At the DFT-PBEsol level, cubic CsLi3Ta4O12 in Im-3, cubic shows a bulk modulus B of 124 GPa.